Calculated properties

When the (100) surface of alpha-Pt2Si (3.9 Å film) is calculated with PBE (remark: doubtful: it includes the strain energy of another functional's geometry), the surface energy σ is 1.51 J/m^2.

When the (101) surface of ThCr2Si2-type SrCo2P2 (space group #139) (7.1 Å film) is calculated with PBE (remark: doubtful: it includes the strain energy of another functional's geometry), the surface energy σ is 1.09 J/m^2.

We ran PBE on the (010) surface of marcasite-type NiSb2 (6.4 Å film) and found that its surface energy σ is 0.84 J/m^2.

We ran PET-OMAD-S+D3(BJ) (machine-learned potential) on the (100) surface of ScGaN2 (scandium gallium nitride) (space group #31) (5.0 Å film) and found that its surface energy σ is 1.96 J/m^2.

We ran MACE-MPA-0 (machine-learned potential) on the (11-20) surface of NiAs-type SnCu (space group P63/mmc) (6.2 Å film) and found that its surface energy σ is 0.68 J/m^2.

When the (100) surface of intermetallic NiAgCu2 (space group #119) (3.7 Å film) is calculated with PET-OMat-S (machine-learned potential), the surface energy σ is 1.34 J/m^2.

We ran PBE on the (11-20) surface of InAlP2 (indium aluminum phosphide) (space group #156) (4.0 Å film) (remark: doubtful: it includes the strain energy of another functional's geometry) and found that its surface energy σ is 0.52 J/m^2.

When the (111) surface of Pd (6.7 Å film) is calculated with PBE (remark: doubtful: it includes the strain energy of another functional's geometry), the surface energy σ is 1.33 J/m^2. In the lab, Pd (fcc, Fm-3m) shows a mean surface energy of 2.1 J/m².

When the (11-20) surface of Ga2AlP3 (gallium aluminum phosphide) (space group #156) (3.8 Å film) is calculated with LDA, the surface energy σ is 0.84 J/m^2.

When the (100) surface of PtPdSi2 (space group Pmn21) (7.1 Å film) is calculated with PBE, the surface energy σ is 1.38 J/m^2.

When the (110) surface of intermetallic V2ZnAl (space group #123) (7.3 Å film) is calculated with PBEsol, the surface energy σ is 2.02 J/m^2.

We ran PBE on the (001) surface of Tc (space group Fm-3m) (15.5 Å film) and found that its surface energy σ is 2.95 J/m^2.